When a neutral Va_{Cd} center in tetragonal ordered Mg0.5Cd0.25Zn0.25O in P4/mmm, tetragonal (32-atom cell, from the pure elements) is calculated with SevenNet-l3i5 (machine-learned potential), the energy of formation is 2.89 eV. When a neutral Al_{Ta} center in rhombohedral Ta2CoAl3 in R-3m, rhombohedral (24-atom cell, from the pure elements) is calculated with N12, the energy of formation is 1.32 eV. When a neutral Nb_{Sn} center in cubic K2NbSnO6 in Fm-3m, cubic (40-atom cell, from the pure elements) is calculated with DFT-HSE06 (remark: doubtful: it includes the strain energy of another functional's geometry), the energy of formation is -7.10 eV. When a neutral Va_{Ge} center (site 5 of 13) in monoclinic SnGe13 in Cm, monoclinic (42-atom cell, Ge-rich) is calculated with DFT-HSE06 (remark: doubtful: it includes the strain energy of another functional's geometry), the energy of formation is 2.92 eV. We ran DFT-HSE06 on a neutral Va_{Pd} center in trigonal CaLaPd2As2 in P-3m1, trigonal (24-atom cell, from the pure elements) (remark: doubtful: it includes the strain energy of another functional's geometry) and found that its energy of formation is 1.48 eV. We ran DFT-r2SCAN on a neutral Pd_{i} center in orthorhombic Pd3Sb2 in Ibam, orthorhombic (30-atom cell, Pd-rich) and found that its energy of formation is 0.42 eV. When a neutral H interstitial in Ba2In2O5 in Pmm2 (36-atom cell, from the pure elements) is calculated with r2SCAN+rVV10 (remark: doubtful: it includes the strain energy of another functional's geometry), the energy of formation is -0.31 eV. We ran DFT-r2SCAN on a neutral Ti_{In} center in tetragonal Hf2TiInC in P4/mmm, tetragonal (30-atom cell, from the pure elements) and found that its energy of formation is 0.76 eV. When a neutral Va_{Ge} center in monoclinic LaNi2GeN in C2/c, monoclinic (30-atom cell, from the pure elements) is calculated with r2SCAN+rVV10 (remark: doubtful: it includes the strain energy of another functional's geometry), the energy of formation is 3.00 eV. We ran r2SCAN+SOC on a neutral H_{i} center in orthorhombic TaPt2 in Immm, orthorhombic (27-atom cell, Ta-rich) and found that its energy of formation is 0.68 eV. We ran DFT-PBEsol on a neutral Va_{Y} center in orthorhombic LaYAuSi3 in Fmmm, orthorhombic (24-atom cell, from the pure elements) and found that its energy of formation is 3.99 eV. When a neutral Rh_{Cu} center (next to 12 Cu) in cubic RhCu7 in Fm-3m, cubic (32-atom cell, Rh-rich) is calculated with SOGGA, the energy of formation is 0.62 eV.